CsSbF6 (space group R-3), (11-20) surface, 12.2 Å film; DFT-PBE; ionization potential (IP) 9.42 eV
BVS4 (100) surface (space group #82), 10.1 Å thin film; DFT-PBE; ionization potential (IP) 5.24 eV
VReSe2S2, sheet; DFT-PBEsol (remark: doubtful); ionization potential (IP) 5.41 eV
Zr2IrAuSn2 (space group R3m), (11-20) surface, 4.5 Å film; HSE06@PBE (remark: doubtful: the step to a band edge, which was taken from another method's bands, may not hold here); ionization potential (IP) 4.16 eV
Ga3AlP2As2 (11-20) surface (space group #160), 5.9 Å thin film; DFT (r2SCAN); ionization potential (IP) 5.51 eV
Al2PAs (space group Cm), (010) surface, 6.0 Å film; PBE+D3; ionization potential (IP) 5.27 eV
Janus SnSSe (space group #156), two-dimensional structure, 1 monolayer; PBE+D3(BJ) (remark: doubtful); ionization potential (IP) 5.97 eV
α-quartz silica (0001) surface, 9.2 Å thin film; DFT-PBE; ionization potential (IP) 8.39 eV; vs experiment: SiO2 (amorphous): ionisation energy 9.4 eV
BiSbTe3 (space group P21/m), sheet, 2 layers; PBE+D3(BJ); ionization potential (IP) 4.81 eV
α-cesium chloride (110) surface (space group #221), 11.5 Å thin film; revPBE; ionization potential (IP) 5.31 eV; vs experiment: CsCl (Pm-3m): ionisation energy 7.71 eV (photoelectric threshold)
Y2Sc3N5 (space group Immm), (010) surface, 4.7 Å film; DFT-PBE; ionization potential (IP) 3.09 eV
tantalum pentoxide (Ta2O5) (space group #65), (010) surface, 6.4 Å thin film; HSE06@PBE; ionization potential (IP) 6.80 eV